Simulation summary

Task: estimate the DFT (LDA) result for polar orthorhombic Hf0.5Zr0.5O2 (space group 29) with cation-site Ba at 3.12% and compensating O vacancies on 1.56% of the O sublattice ((001)-oriented film at +2% epitaxial strain, biaxial, one Zr16Hf15BaO63 special quasirandom structure, uniform switching in which polar layers become spacers and vice versa) (remark: not checked against measurements).
Answer: energy of the reversed state relative to the start, with the dopants left in place 19.9 meV per formula unit and spontaneous polarization (half the charge switched along c) 45.9 μC/cm²

Task: estimate the ωB97X-D3(BJ) result for the gas-phase addition reaction Rh[MeC(NMe)2](CO) + SiH2Cl2 → RhH[MeC(NMe)2](SiHCl2)(CO) (Me-amd: N,N'-dimethylacetamidinate).
Answer: reaction entropy at 298 K and 1 bar -190.0 J/(mol K) and zero-point contribution to the reaction enthalpy 4.9 kJ/mol

Task: estimate the harmonic transition-state theory on rev-vdW-DF2 result for the surface reaction CH3NH2* → CH2NH2* + H* over θ-CuAl2(101) (Al/Cu termination) (remark: this method missed its lab check on barriers).
Answer: log10 of the forward rate constant in s⁻¹ (200 °C) -3.9, log10 of the forward rate constant in s⁻¹ (300 °C) -1.2, log10 of the forward rate constant in s⁻¹ (400 °C) 0.8, log10 of the backward rate constant in s⁻¹ (300 °C, per site at unit coverages) 1.6 and log10 of the reaction probability per collision from the gas (300 °C) -8.8

Q: What does ωB97X-D3(BJ) give for the transition state of the gas-phase ligand exchange TaH3I2 + SiH4 → TaH4I + SiH3I (singlet path)?
A: The Si-I distance (forming bond) is 2.75 Å and the Si-I Mayer bond order (forming bond) is 0.63.

Q: What does B2GP-PLYP-D3(BJ)//ωB97X-D3(BJ) give for gaseous CoFCl(tmeda) (name: chlorofluoro(tetramethylethylenediamine)cobalt) (remark: not checked against measurements)?
A: The vertical ionization energy is 8.04 eV and the adiabatic ionization energy is 7.70 eV.

Q: What does HSE06 band edges on the r2SCAN+rVV10 line-up give for WZ AlN(0001) between (0001)-oriented ruthenium plates with no voltage across them (8 cation planes thick, hcp Ru strained to fit the film, abrupt single-domain model, with 1/3 N added for each outermost cation at its top interface, polarized away from the top interface) (remark: this method missed its lab check)?
A: The electron barrier (interface that the polarization points away from) is 2.60 eV, the electron barrier (interface that the polarization points toward) is 3.30 eV, the hole barrier (interface that the polarization points away from) is 3.09 eV and the hole barrier (interface that the polarization points toward) is 2.40 eV.

Q: What does PBEsol on HSE06 geometries give for Ti-site Zn in rutile titanium dioxide (charge -1, spin 1/2, about Cs symmetry, nucleus: Ti with 6 O at 1.83 to 2.09 Å, 2.09 Å from the atom with the most spin) (remark: this charge is never the stable one)?
A: The isotropic ⁴⁷Ti hyperfine coupling a is 2.18 MHz, the axial ⁴⁷Ti hyperfine coupling b (A∥ = a + 2b) is -0.12 MHz, the quadrupole coupling eQVzz/h of ⁴⁷Ti is -19.1 MHz and the net spin on the atom (in its Voronoi cell) is -0.017 electrons.

Task: estimate the r2SCAN-D4/SMD//B3LYP-D4 result for the Ge–O bond-breaking reaction in the etching of GeO2 by aqueous HF2⁻ with NH4⁺, modeled by the Ge(OH)3-OGe(OH)3 cluster (reactants plus 3 explicit H2O, preformed etchant complex conc. 1 M, associative mechanism) (remark: this method missed its lab check).
Answer: Gibbs energy barrier at 25 °C (largest rise from the reactants or any minimum reached first) 22.6 kJ/mol and log10 of the Eyring rate per bond in s⁻¹ (25 °C, 1 mol/L of preassociated etchant) 8.8

Q: What does optB86b-vdW on r2SCAN geometries give for Pd impurity in TaC (tantalum carbide) in Fm-3m (rich limits from the elemental reference phases or the onset of spontaneous vacancy formation, neglecting secondary compound phases) (remark: the same calculation in r2SCAN missed its lab check)?
A: The equilibrium activation energy of diffusion by C vacancies, from its most stable site (Ta-rich) is 3.15 eV and the equilibrium activation energy of diffusion by C vacancies, from its most stable site (C-rich) is 4.35 eV.

Q: What does RPBE on rescaled PBEsol geometries give for the step running along the [010] direction on the (100) facet of Co (cobalt) in Fm-3m (no reconstruction, monolayer-high, from the (301) vicinal surface with 5.2 Å wide terraces) (remark: such dipoles came out smaller than the few measured ones)?
A: The step dipole moment per period (positive if it lowers the work function) is 0.123 D.

Q: What does LAK on r2SCAN geometries give for GaAs (F-43m) with Sn replacing 3.12% of the As atoms (6.9×10²⁰ cm⁻³) (neutral dopants arranged periodically, fixed undoped r2SCAN cell, without spin-orbit interaction) (remark: not checked against measurements; the mass is rough, as the band is strongly mixed)?
A: The band velocity relative to the undoped band's (corrected for the array's band folding, at the Fermi surface) is 1.01.

Task: estimate the ωB97X-D3(BJ) result for Ti(CH3)Br3 + Al(CH3)3 → Ti(CH3)2Br2 + Al(CH3)2Br (gas-phase ligand exchange).
Answer: Ti-C distance (new bond in the first product) 2.02 Å, Ti-C Mayer bond order (new bond in the first product) 1.19, Hirshfeld charge on the Ti in the first product 0.43 e, Al-Br distance (new bond in the second product) 2.27 Å, Al-Br Mayer bond order (new bond in the second product) 1.12 and Hirshfeld charge on the Al in the second product 0.55 e

Q: What does DFT (r2SCAN) give for a Ga atom (bonded to 4 O; 1.50 Å from the defect) at an O vacancy (charge 0; the missing O was bonded to 2 Ga and 1 Zn; nearest metals Ga at 1.5 Å, Ga at 1.7 Å, Zn at 2.1 Å, Ga at 3.2 Å and In at 3.5 Å) in non-crystalline In–Ga–Zn oxide with [In]:[Ga]:[Zn] = 10:1:1 (remark: not checked against measurements; a learned potential made the glass; it may ionize in a larger cell; with the core hole its sign may differ)?
A: The initial-state Ga 1s binding-energy shift (relative to its element's mean in the defect-free film) is -0.05 eV and the initial-state Ga 1s binding-energy shift (relative to the same atom without the defect) is 0.23 eV.

Q: What does hybrid DFT (HSE06) give for Mn on Hf's site in HfSiO4 in I41/amd (charge +2, spin 5/2, about Cs symmetry, nucleus: O with 1 Si at 1.66 Å, 1 Mn at 1.85 Å and 1 Hf at 2.21 Å, 1.85 Å from the atom with the most spin)?
A: The isotropic ¹⁷O hyperfine coupling a is 1.05 MHz, the axial ¹⁷O hyperfine coupling b (A∥ = a + 2b) is 3.82 MHz, the net spin on the atom (in its Voronoi cell) is -0.055 electrons, the net s spin on the atom (in its PAW sphere) is -0.001 electrons and the net p spin on the atom (in its PAW sphere) is -0.059 electrons.

Q: What does hybrid DFT (HSE06) give for interstitial H near the interface of SiO2 on relaxed Si0.25Ge0.75(001) (1.8 Å into the Si0.25Ge0.75 from interface 2, bonded to 1 Ge + 1 Si at charge +1, bonded to 1 Si at charge -1) (remark: one site in one model; this method missed its lab check)?
A: The isotropic Ge-73 hyperfine coupling of the atom with the most spin (charge state 0) is -99.4 MHz.

Q: What does PW6B95-D3(BJ)//ωB97X-D3(BJ) give for the product complex for the gas-phase protonolysis reaction HfCl3F + HCl → HfCl4 + HF (2S+1 = 1) (remark: not checked against measurements)?
A: The enthalpy at 298 K relative to the separated reactants is -4.3 kJ/mol.

Q: What does hybrid DFT (HSE06) give for Ge-site Si in Ge4Se3S in P-1 (ordered alloy, Wyckoff 2i, site coordination 1 S + 2 Se, d_avg = 2.53 Å)?
A: The only stable charge is 0.00 e.

Q: What does LAK on r2SCAN geometries give for a Zn atom (bonded to 4 O; 3.46 Å from the defect) at an O vacancy holding one H (charge -1; as H on metal; the missing O was bonded to 2 Ga and 1 Zn; nearest metals Ga at 1.4 Å, Ga at 1.6 Å, Zn at 1.7 Å, Zn at 3.2 Å and Zn at 3.3 Å) in amorphous gallium-zinc oxide (1:5 Ga:Zn) (remark: such values missed their lab check; a learned potential made the glass; it may ionize in a larger cell; metals trap two of the electrons, and in HSE06 such forms are almost never as stable as charge +1)?
A: The quadrupole coupling C_Q of ⁶⁷Zn is 19.6 MHz.

Task: estimate the DFT (r2SCAN) result for Ge diffusing interstitially in Ta2N (ditantalum nitride) in P-31m.
Answer: Bader charge of Ge (in the lowest state) -1.30 e, magnetic moment of Ge (in the lowest state) 0 μB, relaxation volume (in the lowest state) 19.2 Å³, shortest Ge-Ta distance (in the lowest state) 2.37 Å and shortest Ge-N distance (in the lowest state) 2.71 Å

Task: estimate the rev-vdW-DF2 with HSE06 band edges result for As-site Te in In3AlAs4 in P-43m (ordered alloy, elemental reference states for all atomic chemical potentials) (remark: not checked against measurements).
Answer: formation energy with Fermi level in mid gap -0.02 eV and most stable charge with Fermi level in mid gap 1 e

Q: What does r2SCAN ΔSCF on r2SCAN+rVV10 geometries give for a C atom (in C2H5Al; bonded to 3 H and C) of reacted AlEt3 (split into C2H5Al (on Pd) and 2 × C2H5 (on Pd)) on clean Pd(111) surface (θ = 0.95 nm⁻²) (remark: its lab check passed, but had no case like this; other products may be lower; a charge-transfer final state, so the main line may lie higher)?
A: The core-level C 1s binding energy (from the Fermi level, calibrated to one measured line) is 284.53 eV.

Q: What does r2SCAN+rVV10 give for an interfacial Si dangling bond (O₂Si back-bonds) at the Si(110)/SiO2 interface (1.4 Å into the amorphous SiO2 from interface 1, total charge 0, reaction: Si-H + NH3 → Si-NH2 + H2) (remark: one path at one site in one model; an end point may not be fully relaxed; the path dips below its start; not checked against measurements)?
A: The energy of the initial state relative to the neutral passivated site alone and NH3 in the gas is 0.58 eV.

Q: What does hybrid DFT (HSE06) give for a defect pair of La-site Y and an O vacancy in A-lanthanum oxide (charge +1, spin 1/2, on the O site with 6 La at a mean 2.73 Å, about Cs symmetry, nucleus: La with 7 O at 2.35 to 2.74 Å, 7.33 Å from the atom with the most spin) (remark: the isotropic part lacks core polarization)?
A: The principal ¹³⁹La hyperfine value (smallest in size) is 11.2 MHz, the principal ¹³⁹La hyperfine value (middle in size) is 11.2 MHz and the principal ¹³⁹La hyperfine value (largest in size) is 11.8 MHz.

Task: estimate the harmonic transition-state theory on rev-vdW-DF2 result for the reaction H2O* → OH* + H* on Ru(10-15) precovered with 1.8 (EtCp) per nm² (1.69 nm² cell) (remark: this method missed its lab check on clean surfaces' barriers).
Answer: log10 of the forward rate constant in s⁻¹ (200 °C) 7.9, log10 of the forward rate constant in s⁻¹ (300 °C) 8.7, log10 of the forward rate constant in s⁻¹ (400 °C) 9.3 and log10 of the backward rate constant in s⁻¹ (300 °C, per site at unit coverages) 0.7

Task: estimate the DFT (r2SCAN) result for an S-decorated regular Si-Si bond near the Si4O5N2/Si(001) interface (0.1 Å into the a-Si4O5N2 from interface 2) (remark: one site in one model; a lower state of another sort isn't counted; the passivant doesn't stay bonded at the defect; includes a wider rearrangement of the stack; not checked against measurements).
Answer: passivation reaction energy (negative if exothermic) exchanging atoms with orthorhombic S8 (Fermi level at mid-gap of Si) -0.76 eV and passivation reaction energy (negative if exothermic) from H2S, releasing H2 (Fermi level at mid-gap of Si) -0.48 eV

Q: What does r2SCAN with a full core hole give for an O atom (neighbours In at 2.14 Å (which has 6 O), In at 2.16 Å (6 O), In at 2.17 Å (5 O), In at 2.21 Å (5 O); 3.04 Å from the defect) at an O vacancy (charge 0; the missing O was bonded to 3 In; nearest metals In at 2.3 Å, In at 2.3 Å, In at 2.4 Å, In at 2.8 Å and In at 3.2 Å) in amorphous indium-zinc oxide (5:1 In:Zn) (broadening width 1 eV, energies corrected to reproduce the experimental peak in ZnO) (remark: such values missed their lab check; a learned potential made the glass)?
A: The onset of the O K-edge absorption (where the cross-section reaches 0.25 Mb) is 531.52 eV, the centroid of the O K-edge absorption (over 528 to 548 eV) is 538.54 eV, the peak energy of the O K-edge absorption (1st of 3 peaks) is 533.6 eV, the peak energy of the O K-edge absorption (2nd of 3 peaks) is 537.7 eV and the peak energy of the O K-edge absorption (3rd of 3 peaks) is 540.4 eV.

Q: What does transition-state theory on r2SCAN+rVV10 give for a single Mg atom adsorbed on clean AlN(10-10) (remark: this method missed its lab check on barriers)?
A: The rate per path of hopping in the easiest direction (25 °C) is 3.8e+09 s⁻¹, the rate per path of hopping in the easiest direction (100 °C) is 1.5e+10 s⁻¹, the rate per path of hopping in the easiest direction (250 °C) is 7.3e+10 s⁻¹ and the rate per path of hopping in the easiest direction (400 °C) is 1.8e+11 s⁻¹.

Task: estimate the DFT (r2SCAN) result for GaSb (gallium antimonide) in F-43m (under (001)[100] shear, all other stress components relaxed) (remark: this method missed its lab check).
Answer: ideal shear strength (first peak of the true stress) 7.80 GPa and ratio of the ideal strength to the shear modulus 0.180

Task: estimate the DFT (PBEsol) result for B diffusing along the Cu(111)/TiN(111) CSL interface (N termination) (4:3 surface unit cells, twist angle 30°, in-plane strain in TiN of -2.4% and -2.4%) (remark: the same calculation in r2SCAN missed its lab check; an idealized interface).
Answer: activation energy including any defect formation (along [-101]) 1.16 eV, activation energy including any defect formation (along [1-21]) 1.16 eV, activation energy in the easiest direction minus the bulk's 0.18 eV and activation energy in the easiest direction minus the bulk's, plus the segregation energy -1.31 eV

Task: estimate the r2SCAN+rVV10 result for the band of the free N-H stretch of hydrogen-bonded NH2 bonded to Hf and Si (the lower in wavenumber of 2 such; one mode per cell) at the reacting site after the step N-HfCl(NH2)2* + NH3 → N-Hf(NH2)3* + HCl (earlier: HfCl4 binds at N-H and loses Cl as HCl, then NH3 replaces the grafted group's Cl with NH2, releasing HCl (twice)) on β-Si3N4(0001) with 6.0 NH2 and 6.0 NH per nm² (1.5 nm² cell) (remark: not checked against measurements; the product may have lower forms).
Answer: infrared intensity (per cell, field normal to the surface) 3.9 km/mol

Q: What does LAK on r2SCAN geometries give for an In atom (bonded to 5 O; 3.05 Å from the defect) at an O vacancy with one H 2.2 Å away (charge -1; as H on metal; the missing O was bonded to 1 In, 1 Ga and 2 Zn; the metals nearest to the vacant site are Zn at 1.4 Å, Ga at 1.5 Å, Zn at 2.0 Å, In at 2.4 Å and Zn at 3.4 Å) in non-crystalline In–Ga–Zn oxide with [In]:[Ga]:[Zn] = 4:2:3 (remark: such values missed their lab check, which had only other elements; a learned potential made the glass; it may ionize in a larger cell; metals trap two of the electrons, and in HSE06 such forms are almost never as stable as charge +1)?
A: The quadrupole coupling C_Q of ¹¹⁵In is -190 MHz.

Q: What does DFT (PBEsol) give for a random distribution of Cu on the Mo sublattice of Mo (molybdenum) in Im-3m (defect-to-lattice-site ratio 6.0:100)?
A: The typical distance from Cu to the nearest Cu is 3.18 Å, the typical distance from Cu to the nearest Mo is 2.68 Å and the typical distance from Mo to the nearest Mo is 2.66 Å.